DFT results

formula & symmetry & method & largest local magnetic moment (spin contribution) [Bohr magnetons] \\
\hline
HfMoO$_{6}$V$_{2}$ & R3 & DFT-r2SCAN & 2.004 \\